First-principles data

CO2 (P4_2/mnm), under an applied pressure of 0.5 GPa | HSE06+D3 | calculated band-gap energy 8.4 eV
RuGeO4 (Cmmm) | PET-OMAD-S (machine-learned potential) | cell volume per atom 10 A^3/atom
Ba6SSe3Te2 (C2/m), biaxially strained by -0.8% in the (100) plane | DFT-PBEsol | elastic strain energy 1.645 meV atom⁻¹ | mean biaxial stress (tension positive) -0.826 GPa
Cd3Ru2Y (P6/mmm), under an applied pressure of 10 GPa | DFT-HSE06 | density of electronic states g(E) within roughly 0.2 eV on either side of the Fermi level 0.721 states/eV per atom
Mn5NiCu4 (P3m1) | SevenNet-0 (machine-learned potential) (remark: not the ground state) | lowest optical phonon frequency at Γ (imaginary shown as negative) 38.49 cm-1
Co3MnSc2 (P-3m1) | PET-OMat-S (machine-learned potential) | G_VRH 59.04 GPa | modulus of elasticity (Hill average) 152.4 GPa | C11 201.2 GPa | C12 81.30 GPa | C13 80.79 GPa | C33 204.2 GPa
Au3Pd2La2 (C2/m) | DFT-r2SCAN | density of electronic states g(E) within roughly 0.2 eV on either side of the Fermi level 0.414 states/eV per atom
Rh12V3Ti (Im-3m) | PET-MAD-S 1.6 (machine-learned potential) (remark: without LO-TO splitting) | highest phonon wavenumber at q = 0 (without LO–TO splitting) 255 cm-1
Ni4RuTa (F-43m) | DFT-HSE06 (remark: doubtful) | cell volume per atom 12 A^3/atom
Zn4HgCdSe6 (P3m1) | GW (G0W0@r2SCAN) | calculated band-gap energy 1.1 eV
K2PbMnV2O8 (P-3m1), on the lattice of K2BaMnV2O8 | N12 | net magnetic moment μ 0.4 Bohr magnetons per atom
Li2RbTlTeSe (Pm) | DFT-r2SCAN | calculated band-gap energy 1.8 eV